Simulation summary

Task: estimate the HSE06 result for ZnHgSe2 (Cm) (remark: doubtful: it includes the strain energy of another functional's geometry).
Answer: enthalpy of mixing ΔH_mix from the P63mc end members ZnSe and HgSe 19.31 meV atom⁻¹

Task: estimate the PBEsol result for Nb2Ta2CN3 (Pm).
Answer: N(E) within ~0.2 eV of EF 0.399 states/eV per atom, arithmetic mean of the Voigt and Reuss shear moduli 217.4 GPa, modulus of elasticity (Hill average) 536.4 GPa, νH 0.234, aggregate compressional wave velocity VP 7.345 km/s and transverse wave speed cT in a polycrystalline solid 4.331 km/s

Task: estimate the PET-MAD-S 1.6 (machine-learned potential) result for YScAl2N4 (P2/m) (biaxial ε∥ = +3.6%, (001) plane).
Answer: volume 11.2 A^3/atom

Q: What does MACE-MPA-0 (machine-learned potential) give for Pb2Sn2HgS5 (Cm)?
A: The arithmetic mean of the Voigt and Reuss shear moduli is 14.12 GPa, the modulus of elasticity (Hill average) is 36.96 GPa, the νH is 0.309, the aggregate compressional wave velocity VP is 2.837 km/s, the transverse wave speed cT in a polycrystalline solid is 1.491 km/s and the Debye temperature derived from elastic moduli is 166.5 K.

Q: What does r²SCAN give for sodium indium tungstate (P-3m1)?
A: The wavenumber of the lowest-lying optical phonon at the Brillouin zone centre (negative if imaginary) is 43.72 cm-1, the average electronic part of the relative permittivity is 2.988, the orientationally averaged refractive index in the long-wavelength limit is 1.729 and the extraordinary minus ordinary refractive index is -0.050.

Task: estimate the BEEF-vdW result for AgCu5 (P4/mmm) (under an applied pressure of 20 GPa).
Answer: volume 11.8 A^3/atom

Q: What does HSE06 give for inverse Heusler Mn2RuSn (F-43m)?
A: The calculated energy band gap is 0.00 eV.

Q: What does r²SCAN give for MoPt2-type VNi2 (biaxial ε∥ = -1.6%, (001) plane)?
A: The distance from nickel to the furthest atom in its first coordination sphere is 2.558 angstrom and the strain perpendicular to the (001) plane is 1.218 %.

Task: estimate the r²SCAN result for aluminum vanadate (F-43m) (biaxial ε∥ = +2%, (001) plane).
Answer: calculated minimum direct energy gap 3.852 eV

Task: estimate the PET-MAD-S 1.6 (machine-learned potential) result for Ca2VAsO7 (Cm) (uniaxial [100] strain of +1%, laterally clamped).
Answer: strain energy per atom 0.682 meV atom⁻¹ and uniaxial stress σ (positive in tension) 1.482 GPa

Q: What does MS-PBEl give for SrFe2S4 (I4/m) (remark: doubtful: it includes the strain energy of another functional's geometry)?
A: The E_f is -0.85 eV per atom.

Task: estimate the HSE06 result for chalcopyrite zinc germanium phosphide.
Answer: calculated minimum direct energy gap 2.061 eV
Experimentally, it has a smallest direct gap of 2.34 eV (300 K, reflectance spectra).

Q: What does LDA give for Cs2CdS2 (Ibam) (remark: without LO-TO splitting)?
A: The ω_max(Γ) is 279 cm-1.

Task: estimate the r²SCAN result for Ga5N2P2As (R3m) (on the lattice of Al5N2P2As).
Answer: average nearest-neighbor distance 2.130 angstrom and mean first-shell distance at the Ga site 2.206 angstrom

Task: estimate the PET-OMat-S (machine-learned potential) result for Ta2Ti2VN5 (P-6m2).
Answer: E_f -1.32 eV per atom

Task: estimate the PBEsol result for SrPbCu2As2 (P-3m1).
Answer: N(E) within ~0.2 eV of EF 0.232 states/eV per atom, arithmetic mean of the Voigt and Reuss shear moduli 33.16 GPa, modulus of elasticity (Hill average) 85.81 GPa, second-order elastic constant C11 132.0 GPa, second-order elastic constant C12 54.74 GPa and second-order elastic constant C13 47.26 GPa